First-principles data

Calculations on tetragonal Ru2Si3 (space group P-4c2) with PET-OMat-S+D3(BJ) (machine-learned potential) yield an enthalpy of formation of -0.65 eV/atom.